DFT results

Within TASK, AgInSe2 (silver indium selenide) (No. 156) is found to have a N(E) within ~0.2 eV of EF of 0.120 states/eV per atom.

Within optB88-vdW, AuGaSTe (No. 24) is found to have an average volume per atom of 26.1 Å³/atom.

Within rev-vdW-DF2, TiNbMoSi (No. 99) (lattice fixed to that of TiNbMoGa) is found to have a N(E) within ~0.2 eV of EF of 0.759 states/eV per atom and a Fermi velocity averaged over the Fermi surface of 3.166 10⁵ m/s.

K4SeTe (P4/mmm) was studied in PET-MAD-S 1.6 (machine-learned potential), where its lowest Γ-point phonon frequency excluding acoustic modes (imaginary reported as negative) equals 63.79 cm⁻¹, its Tr(κL)/3 at 300 K equals 1.843 W/m-K, its lattice contribution to the thermal conductivity normal to the c axis at 300 K equals 1.951 W/m-K, its c-axis lattice thermal conductivity at 300 K equals 1.629 W/m-K and its average lattice thermal conductivity of the isotopically pure crystal at 300 K equals 1.857 W/m-K.